{"formula": "argutite (germanium oxide)", "case": "(100) face, 6.6-Å-thick slab", "xc": "HSE06@PBE", "electron affinity [eV]": 5.67}
{"formula": "ScNbCo₂Sb₂", "sg": "Pmn2₁", "case": "(100) face, 10.5-Å-thick slab", "xc": "r2SCAN", "electron affinity [eV]": 3.95}
{"formula": "K2PbSSe", "sg": "P21/m", "case": "(010) surface, 8.6 Å film", "xc": "HISS", "electron affinity [eV]": 1.36}
{"formula": "Ga₄AlSb₅", "sg": "I4̄", "case": "(100) face, 4.8-Å-thick slab", "xc": "HSE06", "electron affinity [eV]": 4.20}
{"formula": "ZrGeO4", "sg": "I41/a", "case": "(101) surface, 13.3 Å film", "xc": "HSE06", "electron affinity [eV]": 1.93}
{"formula": "M'-type ytterbium orthotantalate", "case": "(010) face, 16.0-Å-thick slab", "xc": "r2SCAN", "remark": "4f levels left out", "electron affinity [eV]": 3.44}
{"formula": "vanadium(IV) selenide", "case": "two-dimensional crystal", "xc": "EV93", "electron affinity [eV]": 4.76}
{"formula": "Cd₃O₂S", "sg": "Cc", "case": "(010) face, 11.3-Å-thick slab", "xc": "r2SCAN", "electron affinity [eV]": 5.24}
{"formula": "SrIn2SnO6", "case": "(11-20) film, about 11 Å thick (on the ordered crystal's own axes), with Se for the outermost O", "xc": "PBEsol", "electron affinity [eV]": 4.68}
{"formula": "La₂Ni₂AsP", "sg": "P6̄m2", "case": "(112̄0) face, 6.1-Å-thick slab", "xc": "PBEsol", "electron affinity [eV]": 3.35}
{"formula": "GaAl₂AsSb₂", "sg": "Cm", "case": "(010) face, 8.5-Å-thick slab", "xc": "r2SCAN", "electron affinity [eV]": 4.04}
{"formula": "Hg₃Zn₂Se₂Te₃", "sg": "Cm", "case": "(010) face, 8.7-Å-thick slab", "xc": "HSE06", "electron affinity [eV]": 3.94}
{"formula": "La2ZnCrO6", "sg": "R-3", "case": "(11-20) surface, 11.1 Å film", "xc": "PBEsol", "electron affinity [eV]": 4.49}
{"formula": "InGaP₂", "sg": "R3̄m", "case": "(112̄0) face, 4.0-Å-thick slab", "xc": "WC", "electron affinity [eV]": 4.08}
{"formula": "Al2O3", "sg": "P21/c", "case": "(010) surface, 18.0 Å film", "xc": "mBEEF", "electron affinity [eV]": 3.73, "measured": "Al2O3 (phase not stated): electron affinity = 1.92 eV"}
{"formula": "CsH", "sg": "P63/mmc", "case": "(10-10) surface, 14.9 Å film", "xc": "LDA", "electron affinity [eV]": 0.68}